Relaxed structures from a DFT study of As on Ga's site at the As core of the perfect 60° dislocation in GaAs (F-43m)

They can include metastable forms and reference structures, such as a clean host or a free molecule. Learned potentials proposed many of the starting structures, and made any amorphous part.

The defect in the dipole's cell (As289Ga287), relaxed in r2SCAN:
576
Lattice="18.9511 -19.7375 -0.8986 22.6495 19.7375 0.508 0 0 16.0337" pbc="T T T"
As 24.82 -0.432 -0.223
As 23.01 -3.708 0.016
Ga 18.33 -2.879 0.002
Ga 25.316 -2.868 0.018
Ga 23.179 -6.172 0.144
As 16.092 -3.75 0.091
As 20.677 -16.873 0.197
Ga 23.077 -16.064 0.168
As 23.214 -13.585 0.224
Ga 25.57 -12.767 0.249
As 25.614 -10.273 0.233
Ga 20.934 -9.459 0.223
As 20.874 -6.996 0.165
As 27.957 -6.911 0.211
Ga 16.264 -6.192 0.225
As 30.333 -3.427 0.192
Ga 16.137 -16.034 0.266
As 16.285 -13.579 0.326
Ga 18.592 -12.744 0.264
As 18.628 -10.287 0.267
Ga 27.957 -9.428 0.276
Ga 30.298 -5.982 0.276
As 11.119 -0.61 0.338
Ga 14.071 -9.475 0.385
As 14.007 -7.051 0.387
Ga 11.622 -2.995 0.389
As 11.786 -10.281 0.511
Ga 32.872 -2.732 0.496
Ga 9.462 -6.344 0.612
As 7.16 -7.061 0.727
As 9.437 -3.951 0.718
As 40.423 -0.441 0.662
As 33.504 -0.313 0.739
Ga 35.915 0.452 0.694
As 36.471 2.874 0.837
Ga 5.161 -2.877 0.862
As 5.71 -0.457 1.049
Ga 1.199 0.432 1.039
Ga 32.147 3.97 1.007
Ga 34.45 7.05 0.961
Ga 8.127 0.373 1.053
As 8.848 2.768 1.138
As 29.91 3.11 1.142
As 32.139 6.359 1.059
Ga 27.567 7.069 1.241
Ga 29.818 10.271 1.165
Ga 11.382 3.466 1.276
As 11.329 6.017 1.256
Ga 13.664 6.935 1.331
As 13.661 9.456 1.279
As 27.525 9.487 1.258
Ga 25.325 13.577 1.335
Ga 25.449 3.74 1.415
As 18.415 6.157 1.414
As 25.318 6.183 1.355
Ga 20.719 6.983 1.407
As 20.671 9.444 1.378
Ga 16.005 10.278 1.351
Ga 22.974 10.276 1.351
As 23.021 12.732 1.379
As 16.059 12.766 1.357
Ga 18.417 13.559 1.399
As 25.492 16.029 1.414
As 16.271 2.845 1.477
As 23.214 2.859 1.509
Ga 18.57 3.691 1.502
As 18.607 16.023 1.461
Ga 20.978 16.862 1.469
As 14.437 -0.527 1.568
Ga 16.675 0.394 1.674
Ga 23.616 0.42 1.738
As 21.358 -0.441 1.757
As 28.273 -0.354 1.778
As 19.513 -3.718 2.029
Ga 21.789 -2.882 1.991
As 26.599 -3.653 2.067
Ga 14.916 -2.922 2.072
Ga 28.944 -2.766 2.124
Ga 30.271 0.905 2.069
Ga 19.563 -16.031 2.211
Ga 22.059 -12.753 2.231
As 22.102 -10.282 2.226
Ga 24.428 -9.455 2.226
As 17.417 -7.012 2.23
As 24.388 -6.977 2.164
Ga 19.697 -6.175 2.162
Ga 26.713 -6.132 2.19
As 17.219 -16.884 2.254
As 19.724 -13.571 2.258
Ga 15.19 -12.726 2.345
As 29.121 -10.312 2.298
Ga 17.488 -9.46 2.277
As 31.472 -6.881 2.31
As 15.202 -10.29 2.374
Ga 12.861 -6.25 2.405
As 12.724 -3.834 2.382
Ga 10.637 -9.505 2.535
Ga 33.849 -6.117 2.456
As 34.007 -3.632 2.507
As 10.602 -7.103 2.591
Ga 36.441 -2.858 2.571
As 36.969 -0.428 2.686
Ga 39.355 0.422 2.674
Ga 6.067 -6.216 2.751
As 6.144 -3.786 2.848
Ga 8.439 -3.087 2.786
Ga 32.573 0.734 2.786
Ga 35.473 3.795 2.862
As 35.547 6.219 2.943
As 2.274 -0.423 3.038
As 33.182 3.087 2.979
As 9.023 -0.717 3.079
Ga 4.658 0.424 3.059
As 5.224 2.851 3.1
Ga 7.667 3.624 3.14
Ga 31.004 7.113 3.088
As 30.969 9.513 3.146
Ga 28.767 3.902 3.164
As 7.771 6.115 3.165
As 28.725 6.308 3.227
Ga 10.148 6.896 3.239
As 12.68 2.719 3.326
As 24.114 9.452 3.348
Ga 12.489 10.326 3.262
Ga 26.395 10.299 3.276
As 26.42 12.734 3.324
As 26.603 2.913 3.425
Ga 15 3.645 3.434
As 14.886 6.13 3.36
As 21.888 6.158 3.416
Ga 17.213 6.971 3.402
Ga 24.166 7.004 3.363
As 17.181 9.448 3.364
Ga 19.51 10.265 3.382
As 19.567 12.731 3.398
Ga 21.896 13.562 3.393
Ga 24.426 16.883 3.434
Ga 13.146 0.253 3.458
As 19.773 2.858 3.53
Ga 22.046 3.703 3.498
As 22.089 16.02 3.457
As 17.889 -0.444 3.729
Ga 20.152 0.411 3.721
Ga 27.041 0.498 3.73
As 24.82 -0.432 3.785
As 23.01 -3.709 4.024
Ga 18.324 -2.879 4.009
Ga 25.315 -2.868 4.026
As 16.083 -3.747 4.097
As 20.661 -16.867 4.215
Ga 23.043 -16.036 4.212
As 23.203 -13.568 4.244
As 25.611 -10.274 4.242
Ga 20.937 -9.465 4.232
As 20.874 -7 4.173
As 27.955 -6.916 4.218
Ga 16.261 -6.189 4.233
Ga 23.179 -6.173 4.152
As 30.33 -3.431 4.199
Ga 16.143 -16.035 4.274
As 16.288 -13.58 4.333
Ga 25.564 -12.767 4.264
Ga 18.595 -12.747 4.273
As 18.63 -10.289 4.275
Ga 27.955 -9.436 4.283
Ga 30.295 -5.987 4.283
Ga 14.069 -9.471 4.392
As 14.002 -7.047 4.394
Ga 11.627 -3.011 4.417
As 11.115 -0.637 4.375
As 11.783 -10.274 4.518
Ga 32.868 -2.734 4.503
Ga 9.466 -6.358 4.629
As 7.158 -7.054 4.73
As 40.428 -0.438 4.668
As 33.501 -0.315 4.746
Ga 35.913 0.451 4.7
As 9.452 -3.973 4.753
As 36.475 2.873 4.844
Ga 5.157 -2.864 4.879
Ga 1.204 0.436 5.049
Ga 32.147 3.969 5.015
Ga 34.45 7.055 4.968
As 5.707 -0.45 5.074
Ga 8.134 0.337 5.083
As 29.911 3.109 5.15
As 32.14 6.357 5.067
As 8.834 2.748 5.153
Ga 27.568 7.071 5.248
Ga 29.816 10.277 5.17
Ga 11.364 3.459 5.288
As 11.322 6.01 5.267
Ga 13.658 6.929 5.341
As 13.659 9.45 5.287
As 27.525 9.491 5.264
Ga 25.326 13.582 5.345
Ga 25.451 3.741 5.423
As 18.41 6.154 5.42
As 25.32 6.185 5.362
Ga 20.716 6.982 5.414
As 20.67 9.443 5.385
Ga 16.003 10.275 5.359
Ga 22.974 10.278 5.359
As 23.022 12.734 5.387
As 16.06 12.763 5.364
Ga 18.419 13.559 5.405
As 25.492 16.033 5.424
As 16.258 2.839 5.48
As 23.217 2.859 5.516
Ga 18.561 3.688 5.506
As 18.614 16.024 5.465
Ga 20.989 16.864 5.471
As 14.423 -0.532 5.586
Ga 16.662 0.389 5.687
Ga 23.616 0.42 5.746
As 21.358 -0.441 5.765
As 28.274 -0.354 5.785
As 19.512 -3.718 6.034
Ga 21.788 -2.882 5.997
As 26.599 -3.653 6.074
Ga 14.917 -2.922 6.087
Ga 28.944 -2.767 6.132
Ga 30.271 0.905 6.078
Ga 19.563 -16.03 6.236
As 22.101 -10.281 6.242
Ga 24.428 -9.455 6.238
As 17.417 -7.011 6.237
As 24.387 -6.978 6.172
Ga 19.697 -6.175 6.168
Ga 26.712 -6.133 6.197
As 17.218 -16.884 6.267
As 19.724 -13.57 6.273
Ga 22.058 -12.752 6.258
As 29.121 -10.312 6.307
Ga 17.488 -9.459 6.284
As 31.472 -6.881 6.317
Ga 15.191 -12.726 6.351
As 15.202 -10.291 6.379
Ga 12.861 -6.257 6.419
As 12.73 -3.842 6.405
Ga 10.637 -9.508 6.549
Ga 33.848 -6.118 6.462
As 34.006 -3.633 6.512
As 10.602 -7.106 6.612
Ga 36.44 -2.858 6.573
As 36.966 -0.428 6.691
Ga 39.35 0.423 6.679
Ga 6.067 -6.216 6.758
Ga 8.442 -3.087 6.809
Ga 32.574 0.734 6.794
As 6.145 -3.785 6.857
Ga 35.474 3.795 6.867
As 35.547 6.218 6.948
As 33.182 3.087 6.987
As 9.018 -0.715 7.136
As 2.266 -0.423 7.051
Ga 4.648 0.427 7.076
As 5.221 2.852 7.116
Ga 31.004 7.111 7.093
As 30.969 9.512 7.149
Ga 7.665 3.622 7.155
Ga 28.767 3.901 7.172
As 7.77 6.114 7.176
As 28.725 6.307 7.233
As 12.674 2.714 7.334
Ga 10.147 6.896 7.25
Ga 12.488 10.325 7.27
Ga 26.395 10.299 7.284
As 26.42 12.734 7.333
As 26.603 2.913 7.433
Ga 14.996 3.641 7.441
As 14.885 6.127 7.369
As 21.888 6.158 7.422
Ga 17.212 6.969 7.41
Ga 24.166 7.004 7.37
As 17.18 9.446 7.372
As 24.114 9.452 7.355
Ga 19.509 10.264 7.389
As 19.566 12.729 7.406
Ga 21.894 13.562 7.4
Ga 24.421 16.883 7.444
Ga 13.129 0.246 7.483
As 19.774 2.858 7.532
Ga 22.046 3.703 7.503
As 22.085 16.019 7.465
As 17.889 -0.444 7.737
Ga 20.152 0.41 7.728
Ga 27.042 0.497 7.737
As 24.821 -0.433 7.793
As 23.01 -3.709 8.032
Ga 18.33 -2.879 8.017
Ga 25.316 -2.869 8.034
As 16.091 -3.747 8.106
As 20.674 -16.874 8.233
Ga 20.934 -9.459 8.241
As 20.873 -6.996 8.181
As 27.956 -6.911 8.224
Ga 16.264 -6.19 8.242
Ga 23.179 -6.172 8.16
As 30.333 -3.427 8.206
Ga 23.074 -16.059 8.255
Ga 16.137 -16.034 8.283
As 16.285 -13.579 8.342
As 23.211 -13.582 8.264
Ga 25.569 -12.768 8.28
Ga 18.592 -12.744 8.284
As 18.628 -10.287 8.284
As 25.614 -10.274 8.252
Ga 27.956 -9.428 8.29
Ga 30.297 -5.982 8.289
Ga 14.072 -9.478 8.4
As 14.008 -7.055 8.402
Ga 11.621 -3.02 8.436
As 11.105 -0.646 8.436
As 11.787 -10.283 8.525
Ga 32.872 -2.732 8.51
Ga 9.46 -6.35 8.648
As 7.158 -7.066 8.732
As 40.413 -0.442 8.673
Ga 35.916 0.452 8.708
As 9.435 -3.96 8.791
As 33.504 -0.313 8.754
Ga 5.153 -2.875 8.888
As 36.471 2.874 8.852
Ga 32.147 3.97 9.023
Ga 34.451 7.048 8.975
As 5.686 -0.455 9.091
Ga 1.184 0.433 9.057
Ga 8.096 0.365 9.115
As 32.139 6.358 9.075
As 8.841 2.759 9.17
As 29.91 3.11 9.158
Ga 29.817 10.267 9.174
Ga 11.379 3.465 9.303
As 11.327 6.016 9.277
Ga 27.567 7.067 9.254
As 13.66 9.454 9.294
As 27.524 9.485 9.27
Ga 25.449 3.739 9.43
As 18.415 6.155 9.426
As 25.318 6.182 9.369
Ga 13.663 6.933 9.351
Ga 20.718 6.982 9.421
As 20.67 9.443 9.392
Ga 16.004 10.276 9.367
Ga 22.973 10.275 9.367
As 23.019 12.731 9.394
As 16.057 12.764 9.37
Ga 18.415 13.558 9.411
Ga 25.322 13.577 9.354
As 25.486 16.028 9.432
As 16.271 2.842 9.482
As 23.214 2.858 9.524
Ga 18.569 3.689 9.51
As 18.603 16.022 9.47
Ga 20.973 16.861 9.473
As 14.426 -0.529 9.598
Ga 16.666 0.392 9.695
As 21.36 -0.441 9.772
As 28.274 -0.354 9.794
Ga 23.617 0.42 9.753
As 19.514 -3.718 10.044
Ga 21.79 -2.882 10.006
As 26.6 -3.652 10.083
Ga 14.924 -2.921 10.094
Ga 28.945 -2.766 10.14
Ga 30.272 0.904 10.085
Ga 19.557 -16.031 10.239
As 22.1 -10.277 10.248
Ga 24.428 -9.452 10.244
As 17.418 -7.012 10.246
As 24.388 -6.976 10.18
Ga 19.698 -6.173 10.177
Ga 26.714 -6.132 10.205
As 17.214 -16.884 10.274
As 19.723 -13.57 10.28
Ga 22.056 -12.746 10.262
As 29.127 -10.293 10.312
Ga 17.487 -9.46 10.293
As 31.476 -6.87 10.325
Ga 15.189 -12.728 10.361
As 15.202 -10.292 10.39
Ga 12.868 -6.267 10.427
As 12.744 -3.855 10.406
Ga 33.853 -6.111 10.47
As 34.009 -3.628 10.522
Ga 10.639 -9.52 10.552
As 10.609 -7.121 10.612
Ga 36.444 -2.856 10.584
As 36.968 -0.426 10.701
Ga 39.352 0.422 10.69
Ga 6.066 -6.239 10.757
Ga 32.574 0.733 10.802
As 6.118 -3.818 10.867
Ga 8.403 -3.07 10.851
Ga 35.472 3.794 10.877
As 33.18 3.087 10.996
As 35.546 6.217 10.959
As 2.237 -0.433 11.053
Ga 4.62 0.386 11.104
Ga 31.002 7.111 11.103
As 9.02 -0.668 11.199
As 5.276 2.814 11.153
Ga 7.754 3.632 11.217
Ga 28.766 3.901 11.181
As 7.788 6.126 11.19
As 28.723 6.307 11.242
As 30.967 9.511 11.159
As 12.707 2.746 11.345
Ga 10.164 6.923 11.259
Ga 12.496 10.341 11.275
Ga 26.391 10.288 11.29
As 26.413 12.719 11.339
As 26.602 2.913 11.441
Ga 15.02 3.652 11.441
As 14.898 6.141 11.377
As 21.885 6.155 11.431
Ga 17.22 6.974 11.415
Ga 24.164 6.998 11.377
As 24.109 9.444 11.363
As 17.184 9.452 11.379
Ga 19.509 10.264 11.396
As 19.56 12.729 11.412
Ga 21.886 13.556 11.406
Ga 24.394 16.873 11.442
Ga 13.128 0.271 11.483
As 19.771 2.857 11.543
Ga 22.044 3.701 11.512
As 22.064 16.014 11.466
As 17.894 -0.444 11.744
Ga 20.156 0.411 11.736
Ga 27.042 0.498 11.746
As 24.821 -0.432 11.801
As 23.011 -3.708 12.041
Ga 18.331 -2.879 12.027
Ga 25.317 -2.868 12.043
As 16.092 -3.749 12.115
As 20.67 -16.87 12.233
Ga 23.065 -16.05 12.23
Ga 20.934 -9.458 12.249
As 20.874 -6.995 12.19
As 27.957 -6.91 12.235
Ga 23.179 -6.172 12.169
As 30.333 -3.426 12.217
Ga 16.136 -16.035 12.292
As 23.211 -13.575 12.262
Ga 25.57 -12.759 12.281
Ga 18.591 -12.744 12.291
As 18.628 -10.287 12.292
As 25.613 -10.268 12.259
Ga 27.958 -9.427 12.3
Ga 16.265 -6.191 12.25
Ga 30.298 -5.981 12.3
As 16.285 -13.58 12.351
Ga 14.071 -9.478 12.41
As 14.009 -7.056 12.414
Ga 11.644 -3.008 12.422
As 11.786 -10.283 12.536
Ga 32.872 -2.732 12.521
As 11.13 -0.632 12.474
Ga 9.463 -6.375 12.641
As 7.154 -7.062 12.746
As 40.419 -0.437 12.687
Ga 35.915 0.451 12.718
As 9.472 -3.988 12.76
As 33.503 -0.313 12.763
Ga 4.992 -3.036 12.879
As 36.471 2.873 12.862
Ga 32.146 3.97 13.032
Ga 34.45 7.048 12.985
As 5.546 -0.708 13.05
Ga 1.191 0.435 13.07
As 7.895 0.46 13.129
As 32.138 6.358 13.084
As 9.082 2.836 13.182
As 29.909 3.109 13.167
Ga 29.815 10.27 13.186
Ga 11.471 3.605 13.309
As 11.391 6.113 13.282
Ga 27.566 7.068 13.264
As 13.685 9.499 13.302
As 27.523 9.486 13.28
Ga 25.449 3.74 13.44
As 18.407 6.15 13.437
As 25.317 6.183 13.379
Ga 13.704 6.996 13.358
Ga 20.71 6.971 13.431
As 20.655 9.427 13.402
Ga 22.955 10.248 13.375
Ga 16.023 10.302 13.376
As 22.981 12.693 13.403
As 16.069 12.783 13.38
Ga 25.275 13.506 13.36
Ga 18.425 13.569 13.422
As 25.364 15.934 13.439
As 16.262 2.843 13.499
As 23.214 2.858 13.533
Ga 18.562 3.686 13.523
As 18.613 16.03 13.483
Ga 20.984 16.866 13.489
As 14.439 -0.535 13.591
Ga 16.673 0.394 13.7
As 21.361 -0.441 13.781
As 28.273 -0.354 13.803
Ga 23.617 0.42 13.762
Ga 21.79 -2.882 14.015
As 19.514 -3.718 14.053
As 26.6 -3.652 14.092
Ga 14.926 -2.925 14.103
Ga 28.945 -2.766 14.15
Ga 30.271 0.905 14.095
Ga 19.558 -16.03 14.243
As 24.388 -6.975 14.19
Ga 19.698 -6.173 14.186
Ga 26.714 -6.131 14.215
As 17.215 -16.883 14.282
As 19.723 -13.57 14.286
Ga 22.057 -12.746 14.263
As 22.101 -10.276 14.255
As 29.127 -10.294 14.326
Ga 17.487 -9.459 14.302
Ga 24.428 -9.452 14.253
As 17.419 -7.012 14.255
As 31.476 -6.87 14.336
Ga 15.189 -12.727 14.37
As 15.202 -10.292 14.4
Ga 12.864 -6.26 14.433
As 12.739 -3.845 14.411
Ga 33.854 -6.111 14.482
As 34.009 -3.628 14.532
Ga 10.638 -9.515 14.564
As 10.606 -7.114 14.621
Ga 36.445 -2.855 14.595
As 36.968 -0.426 14.712
Ga 39.352 0.422 14.702
Ga 6.065 -6.237 14.782
Ga 8.41 -3.1 14.768
Ga 32.574 0.734 14.812
As 6.116 -3.814 14.856
Ga 35.472 3.794 14.886
Ga 4.656 0.372 15.045
As 33.18 3.087 15.005
As 35.546 6.217 14.968
As 8.998 -0.707 15.067
As 2.259 -0.434 15.063
As 5.28 2.809 15.095
Ga 7.752 3.637 15.116
Ga 31.002 7.113 15.112
Ga 28.766 3.902 15.19
As 7.789 6.127 15.185
As 30.967 9.513 15.169
As 12.712 2.748 15.349
As 28.723 6.308 15.251
Ga 10.165 6.921 15.263
Ga 12.496 10.34 15.288
Ga 26.392 10.289 15.304
As 26.413 12.72 15.349
As 14.9 6.145 15.386
As 21.886 6.155 15.44
Ga 17.221 6.977 15.43
Ga 24.164 6.999 15.389
As 24.11 9.445 15.373
As 17.185 9.454 15.39
Ga 19.51 10.265 15.409
As 19.562 12.73 15.425
Ga 21.888 13.556 15.422
Ga 13.165 0.276 15.477
As 26.602 2.913 15.45
Ga 15.019 3.659 15.47
Ga 22.044 3.701 15.522
As 22.068 16.015 15.489
Ga 24.398 16.874 15.471
As 19.771 2.858 15.553
Ga 20.156 0.411 15.745
As 17.895 -0.444 15.751
Ga 27.041 0.498 15.755
